Computed values

a-InGaZnO4 (cooling rate 3 K/ps), Ga atom (bonded to 4 O; 2.38 Å from the defect) at interstitial H (charge -1; as H on metal; nearest metals Zn at 1.7 Å, In at 2.0 Å, Ga at 2.4 Å, Zn at 3.0 Å and Ga at 3.1 Å) by HSE06 on r2SCAN geometries (remark: such values missed their lab check; a learned potential made the glass; usually not the lowest form at this charge) => ⁷¹Ga C_Q -20.9 MHz
amorphous Ga-Zn oxide (Ga:Zn = 1:1), Ga atom (bonded to 6 O; to 5 O without the defect; 3.49 Å from the defect) at an O vacancy (charge +2; the missing O was bonded to 1 Ga and 2 Zn; nearest metals Ga at 1.8 Å, Zn at 2.1 Å, Zn at 2.2 Å, Ga at 3.2 Å and Zn at 3.5 Å) by HSE06 on r2SCAN geometries (remark: such values missed their lab check; a learned potential made the glass) => ⁷¹Ga C_Q -18.1 MHz
amorphous mixed oxide of indium, gallium and zinc in the atomic proportions 2:1:2, Ga atom (bonded to 5 O at 1.88 to 2.11 Å), defect-free quenched configuration #3 by r2SCAN with semicore states (remark: such values missed their lab check; a learned potential made the glass; the sign means little, as η is near 1) => ⁷¹Ga C_Q 4.0 MHz
amorphous InGaO_x (In/Ga = 1/2), Ga atom (bonded to 5 O; to 4 O without the defect; 2.71 Å from the defect) at interstitial H (charge +1; as a hydroxyl; nearest metals Ga at 2.3 Å, In at 2.5 Å, In at 2.5 Å, Ga at 2.7 Å and Ga at 2.9 Å) by DFT (r2SCAN) (remark: such values missed their lab check; a learned potential made the glass) => ⁷¹Ga C_Q -18.3 MHz, quadrupolar asymmetry parameter ηQ 0.21
amorphous mixed oxide of indium, gallium and zinc in the atomic proportions 1:3:6, Ga atom (bonded to 4 O; 3.89 Å from the defect) at interstitial H (charge -1; as H on metal; nearest metals Zn at 1.6 Å, Zn at 1.7 Å, Ga at 2.3 Å, Zn at 2.9 Å and Zn at 3.0 Å) by LAK on r2SCAN geometries (remark: such values missed their lab check; a learned potential made the glass; usually not the lowest form at this charge; the sign means little, as η is near 1) => ⁷¹Ga C_Q -22.1 MHz
amorphous Ga-Zn oxide (Ga:Zn = 5:1), Ga atom (bonded to 5 O; 2.59 Å from the defect) at interstitial H (charge +1; as a hydroxyl; nearest metals Zn at 2.4 Å, Ga at 2.6 Å, Ga at 2.6 Å, Zn at 2.8 Å and Zn at 2.8 Å) by DFT (r2SCAN) (remark: such values missed their lab check; a learned potential made the glass) => ⁷¹Ga C_Q -16.3 MHz, quadrupolar asymmetry parameter ηQ 0.34
amorphous GaZnO_x (Ga/Zn = 1/5), Ga atom (bonded to 4 O at 1.77 to 1.93 Å), defect-free quenched configuration #2 by DFT (r2SCAN) (remark: such values missed their lab check; a learned potential made the glass; the sign means little, as η is near 1) => ⁷¹Ga C_Q 28.3 MHz, quadrupolar asymmetry parameter ηQ 0.92
amorphous mixed oxide of indium, gallium and zinc in the atomic proportions 5:1:3, Ga atom (bonded to 4 O; 2.38 Å from the defect) at interstitial H (charge -1; as a hydroxyl; nearest metals Ga at 2.4 Å, In at 2.4 Å, In at 2.7 Å, Ga at 2.9 Å and In at 2.9 Å) by DFT (r2SCAN) (remark: such values missed their lab check; a learned potential made the glass; the structure isn't a minimum in HSE06; metals trap two of the electrons, and in HSE06 such forms are almost never as stable as charge +1; includes a lasting rearrangement of the glass) => ⁷¹Ga C_Q 16.9 MHz, quadrupolar asymmetry parameter ηQ 0.74